Computed values

Task: estimate the AM05 result for B2 CoGa in Pm-3m (keeping the CoAl lattice).
Answer: mean density of states in a window of roughly ±0.2 eV centred on E<sub>F</sub> 0.578 states/eV per atom, mean Fermi speed 2.852 10⁵ m/s, maximum local spin moment 0.000 μ_B, Drude ħω_p (rms average over x, y and z) 4.335 eV and direction-averaged resistivity scaling figure of merit (ρ<sub>0λ</sub>) 13.48 10⁻¹⁶ Ω m²

Q: What does r2SCAN meta-GGA give for MoVN2 in P-6m2?
A: The atomic volume is 9.3 Å3/atom.

Q: What does HSE06 hybrid DFT give for Al2NP in P3m1?
A: The calculated E<sub>g</sub> is 0.17 eV.

Q: What does PBEsol on HSE06 bands+SOC give for TiSiC<sub>2</sub> in R3m (ε<sub>biax</sub> = +1.5% in the (0001) plane) (remark: doubtful)?
A: The orientation-averaged electron mobility at 300 K is 70.12 cm2/V·s, the mean μ<sub>e</sub> in the strained plane at 300 K is 74.51 cm2/V·s and the μ<sub>n</sub> (300 K, normal to strain plane) is 61.36 cm2/V·s.